Calculated properties

Crystal; Symmetry; Method; Remark; me* [m₀]
Sb2S2Se; R-3m; rVV10; doubtful: the gap is so narrow that the bands may be inverted; 0.16
TaLu2LiO6; P21/c; AK13; -; 1.65
RbKHgTe; F-43m; DFT (PBEsol); -; 0.35
Sr2ZnCdO2Se2; Cm; BEEF-vdW; -; 0.23